Calculated properties

Compound & Case & Functional & Remark & E_elec(products) − E_elec(reactants) [eV] & Thermodynamic driving force as ΔG of reaction at 200 °C, each gas at 1 bar [eV] & Thermodynamic driving force as ΔG of reaction at 300 °C, each gas at 1 bar [eV] & Thermodynamic driving force as ΔG of reaction at 400 °C, each gas at 1 bar [eV] \\
\hline
reaction Ir(cod)Cp(g) + 13 HCOOH(g) → Ir(s) + 26 CO(g) + 43/2 H2(g) & cod: 1,5-cyclooctadiene & r2SCAN+rVV10//rev-vdW-DF2 & this method missed its lab check, putting depositions too far uphill & 34.49 & 6.45 & 1.77 & -2.93 \\
reaction 5/2 [Al(N(CH3)2)3]2(g) + TaCl5(g) → Ta(s) + 5 Al(N(CH3)2)2Cl(g) + 5 CH3NCH2(g) + 5/2 H2(g) & - & rev-vdW-DF2 & this method missed its lab check, putting depositions too far uphill & 10.29 & 1.82 & 0.27 & -1.27 \\
reaction Sc(MeCp)3(g) + 3/2 [AlCl3]2(g) + 3 H2(g) → Al3Sc(s) + 3 cyclo[C(CH2)CHCHCHCH](g) + 9 HCl(g) & - & r2SCAN+rVV10//rev-vdW-DF2 & this method missed its lab check, putting depositions too far uphill & 17.63 & 12.53 & 11.58 & 10.64 \\
reaction MoOCl4(g) + 2 SiCl4(g) + 7 H2(g) → MoSi2(s) + 12 HCl(g) + H2O(g) & - & r2SCAN+rVV10//rev-vdW-DF2 & this method missed its lab check, putting depositions too far uphill & 5.49 & 3.31 & 2.81 & 2.33 \\
reaction 3 RhCl(PF3)2(g) + 11 SiH2I2(g) → Rh3Si4(s) + 11/2 SiI4(g) + 6 PF3(g) + 3/2 SiCl2(g) + 11 H2(g) & - & r2SCAN+rVV10//rev-vdW-DF2 & this method missed its lab check, putting depositions too far uphill & -4.39 & -9.99 & -11.00 & -12.01 \\
the reaction MoH2(EtCp)2(g) + 4 CH3CH(CH3)OH(g) → Mo(s) + 4 CH3C(CH3)O(g) + 7 C2H4(g) & - & r2SCAN+rVV10//rev-vdW-DF2 & this method missed its lab check, putting depositions too far uphill & 6.05 & 0.31 & -0.77 & -1.83 \\
the reaction Co(CH2CHCH2)(CO)3(g) + 2 SiH3N(CH3)2(g) → CoSi2(s) + 2 CH3NCH2(g) + 3/2 C2H2(g) + 3 CO(g) + 5 H2(g) & - & optB88-vdW//rev-vdW-DF2 & this method missed its lab check, putting depositions too far uphill & 7.28 & 1.03 & -0.08 & -1.19 \\
reaction RuH2(PF3)4(g) + 4 N2O(g) → Ru(s) + 4 POF3(g) + H2(g) + 4 N2(g) & - & r2SCAN+rVV10//rev-vdW-DF2 & this method missed its lab check, putting depositions too far uphill & -10.98 & -13.80 & -14.33 & -14.86 \\
reaction Rh(C2H4)2Cp(g) + 3/2 Al(CH3)2Cl(g) → RhAl(s) + 1/2 AlCl3(g) + CpH(g) + 2 C2H4(g) + 3/2 C2H2(g) + 5/2 H2(g) & - & RPBE//rev-vdW-DF2 & this method missed its lab check, putting depositions too far uphill & 2.85 & -0.72 & -1.34 & -1.95 \\
reaction Ir(acac)3(g) + 9/2 Al(CH3)2Cl(g) → IrAl3(s) + 3/2 AlCl3(g) + 3 CH2CCHCCH(g) + 6 CO(g) + 27/2 H2(g) + 3 CH3(g) & acac: acetylacetonate & RPBE//rev-vdW-DF2 & this method missed its lab check, putting depositions too far uphill & 24.09 & 6.78 & 3.89 & 1.00 \\
the reaction TiCpCl3(g) + 9/2 [AlH(CH3)2]2(g) → TiAl(s) + AlCp(g) + 6 Al(CH3)3(g) + AlCl3(g) + 9/2 H2(g) & - & RPBE//rev-vdW-DF2 & this method missed its lab check, putting depositions too far uphill & 3.85 & -1.32 & -2.29 & -3.27 \\
the reaction Cu(hfac)2(g) + 3 Al(CH3)3(g) → CuAl(s) + 2 Al(hfac)(CH3)2(g) + 5 CH3(g) & hfac: hexafluoroacetylacetonate & optB88-vdW//rev-vdW-DF2 & this method missed its lab check, putting depositions too far uphill & 3.53 & 1.37 & 0.99 & 0.62 \\